Calculated properties

r²SCAN+rVV10 run on AgAu3S2 [R-3m] finished: bulk modulus B = 47 GPa
DFT-r2SCAN run on tetragonal Zr2Ta2Ru [I4/mmm, no. 139] finished: bulk modulus B = 162 GPa
DFT-r2SCAN run on monoclinic Y2Pt2Ga [C2/c, no. 15] finished: bulk modulus B = 115 GPa
r²SCAN+U run on KV(SO4)2 [R-3] finished: bulk modulus B = 27 GPa
r²SCAN+U run on tetragonal LiNiCoF6 [P42nm, no. 102] finished: bulk modulus B = 91 GPa
DFT-r2SCAN run on monoclinic YAu3Al [P21/m, no. 11] finished: bulk modulus B = 116 GPa
r²SCAN+rVV10 run on monoclinic TaVSe3 [C2/m, no. 12] finished: bulk modulus B = 48 GPa
r²SCAN+rVV10 run on triclinic AgAu2F8 [P-1, no. 2] finished: bulk modulus B = 37 GPa
DFT-r2SCAN run on trigonal EuAl2Ge2 [P-3m1, no. 164] finished: bulk modulus B = 63 GPa
r²SCAN+U run on Sr2FeAs2O6 [C2/m] finished: bulk modulus B = 62 GPa
DFT-r2SCAN run on ScTiCoRu [F-43m] finished: bulk modulus B = 158 GPa
DFT-r2SCAN run on tetragonal Ti2NiRu [P4/mmm, no. 123] finished: bulk modulus B = 194 GPa
DFT-r2SCAN run on orthorhombic YMnB4 [Pbam, no. 55] finished: bulk modulus B = 192 GPa
r²SCAN+rVV10 run on monoclinic CaSnS2 [P21/m, no. 11] finished: bulk modulus B = 48 GPa
r²SCAN+rVV10 run on cubic Ca12Bi4N3S [Im-3m, no. 229] finished: bulk modulus B = 54 GPa
r²SCAN+rVV10 run on monoclinic TaTe3 [P21/m, no. 11] finished: bulk modulus B = 30 GPa